## BaCaNi4P4 [P4/mmm]
r2SCAN meta-GGA results
formation energy: -0.90 eV atom⁻¹

## Ca4TiN4 [P-1]
r2SCAN with independent particles and HSE06's gap, where absorption reaches 1 per μm results
remark: by direct transitions alone, 0.46 eV above the indirect gap
absorption onset (α = 1 μm⁻¹): 2.94 eV